{"formula": "clean (110) surface of InAs", "case": "reaction Sb2(g) → Sb2* (adsorption of a growth species), 1.57 nm² cell", "xc": "r2SCAN+rVV10", "remark": "not checked against measurements", "ΔE_ads (negative when energetically favorable) [eV]": -1.76}
{"formula": "one O2 molecule on free-standing graphene with a divacancy", "xc": "rev-vdW-DF2 on r2SCAN+rVV10 geometries", "remark": "r2SCAN+rVV10 missed its lab check on the few such cases measured; the molecule can also react with the sheet", "adsorption energy E_ads in the physisorbed state (negative when bound) [eV]": -0.131}
{"formula": "Cl_ad on CoSi(100) (mixed Co/Si termination)", "case": "1.3 Cl atoms/nm², most stable site", "xc": "BEEF-vdW on rescaled rev-vdW-DF2 geometries", "remark": "the same calculation in rev-vdW-DF2 missed its lab check on pure metals; the clean slab may be magnetic", "adsorption energy of Cl from gaseous HCl with release of ½ H2(g), negative for exothermic adsorption [eV]": -1.07}